non-polar orthorhombic (Pbcn) Hf0.5Zr0.5O2 with Ga on 3.12% of the cation sites and F on 1.56% of the anion sites, stress-free, one quasi-random Zr16Hf15GaO63F cell by r2SCAN+rVV10 (remark: not checked against measurements) -> shortest edge of the pseudocubic cell 4.947 Å, middle edge of the pseudocubic cell 5.193 Å, longest edge of the pseudocubic cell 5.679 Å
tetragonal (P42/nmc) ZrO2 with Sr on 6.25% of the cation sites and compensating vacancies on 3.12% of the O sites, with the dopants filling adjacent cation planes in turn, normal to the polar phase's c axis, stress-free, Zr30Sr2O62 cell by r2SCAN meta-GGA (remark: not checked against measurements; the tetragonal cell is distorted, and is tetragonal only on average) -> shortest edge of the pseudocubic cell 5.141 Å, middle edge of the pseudocubic cell 5.159 Å, longest edge of the pseudocubic cell 5.194 Å
HfO2 (Pbcn, SG 60) with aluminum at 6.25% of cation sites, charge neutrality being kept by oxygen vacancies at 1.56% of oxygen sites, on a (001) polar-phase template at -2% epitaxial strain, in its own energetically favored orientation, one Hf30Al2O63 quasirandom configuration by DFT (PBEsol) (remark: not checked against measurements) -> shortest edge of the pseudocubic cell 4.898 Å, middle edge of the pseudocubic cell 5.114 Å, longest edge of the pseudocubic cell 5.671 Å
tetragonal (P42/nmc) ZrO2 with Mg on 3.12% of the cation sites and Mo on 3.12% of the cation sites, stress-free, one quasi-random Zr30MgMoO64 cell by DFT-LDA (remark: not checked against measurements) -> shortest edge of the pseudocubic cell 5.031 Å, middle edge of the pseudocubic cell 5.032 Å, longest edge of the pseudocubic cell 5.106 Å